Simulation summary

Formula  Case  Functional  Remark  (+1/-1) charge transition level above the VBM of 4H-SiC [eV]
Si vacancy near the interface of SiO2 on 4H-SiC(11-20)  in 4H-SiC, d = 6.8 Å from interface 2, site CN = 4 (C)  HISS  one site in one model; a metastable level in HSE06; the defect moves or rebonds away from this site; the same calculation in HSE06 missed its lab check  2.18